Relaxed structures from a DFT study of a free-standing (0001) film of 4 cation layers cut from hexagonal (P-3m1) La2O3; indexed on a 3.9 × 3.9 × 6.1 Å cell, 2×2 cell, with 3 × (O replaced by 2 F) on each face per 53 Å² cell

They can include metastable forms, forms that only their symmetry keeps from distorting, and reference structures, such as a clean host or a free molecule. Many lattices were held, and may come from another functional. Learned potentials proposed many of the starting structures, and made any amorphous part.

A film (12 F, 16 La and 18 O atoms), relaxed in r2SCAN+rVV10:
46
Lattice="7.8549 0 0 3.9274 6.8025 0 0 0 25.9" pbc="T T F"
F 4.17 0.144 7.016
F 7.606 0.144 7.02
F 5.889 3.116 7.021
O 9.815 3.402 7.223
La 5.888 5.67 7.785
La 3.78 2.352 8.179
La 7.998 2.353 8.18
La 9.815 5.504 8.179
O 1.961 0.922 8.759
O 4.107 4.642 8.759
O 7.669 4.644 8.758
F 4.45 0.307 9.863
F 7.334 0.3 9.874
F 5.893 2.806 9.876
O 9.813 3.4 10.134
La 1.958 1.233 11.273
La 3.835 4.486 11.272
La 7.934 4.482 11.272
La 5.886 1.134 11.664
O 5.886 5.668 11.751
O 3.91 2.275 12.071
O 7.865 2.273 12.074
O 9.811 5.653 12.07
O 1.96 1.149 13.832
O 3.907 4.529 13.828
O 7.862 4.525 13.828
O 5.885 1.133 14.15
La 5.886 5.667 14.236
La 3.837 2.319 14.629
La 7.935 2.316 14.629
La 9.811 5.569 14.628
O 9.812 3.402 15.768
F 5.883 3.993 16.022
F 4.449 6.498 16.035
F 7.333 6.494 16.029
O 4.105 2.158 17.143
O 7.666 2.159 17.143
O 9.816 5.881 17.142
La 1.958 1.298 17.722
La 7.995 4.45 17.719
La 3.777 4.45 17.721
La 5.886 1.132 18.118
O 9.813 3.4 18.679
F 5.886 3.687 18.878
F 4.169 6.658 18.884
F 7.603 6.656 18.881

A film (12 F, 16 La and 18 O atoms), relaxed in r2SCAN+rVV10:
46
Lattice="7.8549 0 0 3.9274 6.8025 0 0 0 26.4" pbc="T T F"
F 1.994 3.379 7.007
F 5.88 3.594 7.319
F 7.68 6.713 7.316
O 4.068 6.72 7.459
La 7.87 2.228 8.197
La 9.858 5.672 8.191
La 3.903 2.278 8.254
La 5.718 5.768 8.513
O 5.843 1.156 8.989
O 1.982 1.411 9.202
O 8.221 4.323 9.239
O 3.692 4.378 9.199
F 5.882 3.498 10.498
F 4.018 6.746 10.486
F 7.761 6.755 10.51
La 5.89 1.136 11.5
La 7.823 4.544 11.616
La 1.958 1.088 11.683
La 3.96 4.551 11.669
O 3.897 2.283 12.197
O 7.878 2.272 12.194
O 9.824 5.642 12.198
O 5.882 5.661 12.372
O 5.882 1.135 14.028
O 1.969 1.153 14.203
O 3.897 4.513 14.204
O 7.877 4.523 14.206
La 3.961 2.244 14.73
La 9.813 5.708 14.717
La 7.824 2.251 14.785
La 5.891 5.66 14.9
F 4.018 0.049 15.913
F 7.761 0.04 15.891
F 5.882 3.297 15.902
O 3.692 2.418 17.2
O 8.221 2.472 17.162
O 9.836 5.384 17.198
O 5.844 5.64 17.411
La 5.718 1.028 17.886
La 3.904 4.518 18.146
La 2.003 1.124 18.209
La 7.871 4.568 18.204
O 4.069 0.077 18.941
F 7.68 0.083 19.083
F 5.88 3.202 19.08
F 1.995 3.417 19.393

A film (12 F, 16 La and 18 O atoms), relaxed in r2SCAN+rVV10:
46
Lattice="7.8549 0 0 3.9274 6.8025 0 0 0 26.4" pbc="T T F"
F 2.003 3.358 7.003
F 7.698 6.746 7.327
O 5.879 3.534 7.375
O 4.086 6.733 7.483
La 4.058 2.348 8.088
La 7.76 2.284 8.074
La 9.894 5.665 8.189
La 5.766 5.578 8.398
O 5.851 1.13 9.02
O 3.69 4.35 9.202
O 8.235 4.302 9.237
F 1.995 1.535 9.253
F 5.889 3.513 10.506
F 4.093 6.765 10.481
F 7.666 6.762 10.469
La 5.893 1.148 11.476
La 7.828 4.549 11.601
La 3.966 4.556 11.653
La 1.958 1.071 11.751
O 3.899 2.283 12.206
O 7.88 2.277 12.202
O 9.825 5.661 12.169
O 5.888 5.649 12.411
O 5.887 1.144 14.035
O 1.971 1.153 14.2
O 3.893 4.516 14.204
O 7.89 4.524 14.213
La 3.968 2.252 14.734
La 9.817 5.717 14.713
La 7.824 2.258 14.793
La 5.895 5.652 14.909
F 7.771 0.041 15.892
F 4.018 0.054 15.914
F 5.884 3.306 15.907
O 3.694 2.422 17.204
O 8.215 2.471 17.173
O 9.839 5.39 17.199
O 5.849 5.643 17.423
La 5.724 1.033 17.891
La 3.906 4.523 18.15
La 2.009 1.127 18.217
La 7.876 4.574 18.211
O 4.075 0.082 18.947
F 7.682 0.084 19.089
F 5.881 3.207 19.085
F 1.999 3.423 19.397

A film (12 F, 16 La and 18 O atoms), relaxed in r2SCAN+rVV10:
46
Lattice="7.8549 0 0 3.9274 6.8025 0 0 0 26.4" pbc="T T F"
F 3.93 0.041 7.01
F 6.069 3.312 7.317
F 9.661 3.306 7.309
O 7.872 0.17 7.455
La 3.933 2.257 8.247
La 5.871 5.707 8.203
La 9.856 5.707 8.192
La 7.871 2.073 8.507
O 3.926 4.485 8.984
O 2.224 1.023 9.203
O 5.664 1.03 9.177
O 7.867 4.984 9.254
F 7.87 0.072 10.479
F 5.953 3.38 10.499
F 9.752 3.359 10.523
La 3.93 4.534 11.539
La 5.926 1.156 11.628
La 7.849 4.512 11.619
La 1.931 1.145 11.681
O 3.932 2.234 12.2
O 9.804 5.692 12.203
O 7.852 2.263 12.289
O 5.902 5.682 12.277
O 5.89 1.139 14.118
O 3.904 4.517 14.122
O 1.965 1.164 14.199
O 7.878 4.524 14.204
La 3.954 2.261 14.732
La 9.823 5.695 14.721
La 7.83 2.259 14.839
La 5.889 5.664 14.852
F 4.004 0.044 15.901
F 7.788 0.01 15.892
F 5.866 3.341 15.901
O 3.678 2.42 17.19
O 8.178 2.453 17.204
O 9.828 5.378 17.189
O 5.851 5.647 17.42
La 5.718 1.032 17.879
La 3.908 4.524 18.139
La 2.005 1.119 18.218
La 7.863 4.579 18.215
O 4.074 0.084 18.947
F 7.67 0.073 19.083
F 5.863 3.205 19.082
F 2.002 3.424 19.39
